DFT results

At the LDA level, Ba1 Co1 P2 Rh1 (I-4m2) (on the lattice of BaRhCoAs2) shows a net magnetic moment μ of 0.11 μB per atom.

According to ωB97X, InFeB2O6 (R-3) (+2% uniaxial strain along [11-20]) (remark: not the ground state) has a net magnetic moment μ of 0.50 μB per atom.

At the PBEsol level, Ba1 Ni2 O8 Sr5 (C2) shows a net magnetic moment μ of 0.25 μB per atom.

At the LDA level, Co1 Ir2 Ru2 (Immm) shows a net magnetic moment μ of 0.08 μB per atom.

According to r2SCAN+D3(BJ), I4 Mg1 V1 (R-3m) (+3.6% uniaxial strain along [11-20], other dimensions held) has a net magnetic moment μ of 0.50 μB per atom.

At the PBEsol level, Fe1 In2 Si1 (P63/mmc) shows a net magnetic moment μ of 0.23 μB per atom.

According to BEEF-vdW, 1T-VSe2 (P-3m1) (+4.5% shear strain between [1-100] and [11-20]) has a net magnetic moment μ of 0.28 μB per atom.

According to r2SCAN, Co1 Cr1 Cu2 O4 (C2/m) (+2.4% biaxial strain in the (001) plane, other dimensions held) (remark: doubtful: the run may have ended in a false, metastable or unconverged electronic or spin state) has a net magnetic moment μ of 0.25 μB per atom.